The (11$\bar{2}$0) face of Ti$_2$Zr$_2$CN$_3$ (space group R3m, rhombohedral) (4.7 Å thick layer) was studied in GGA-PBEsol, where its surface energy per unit area equals 3.1 J m⁻².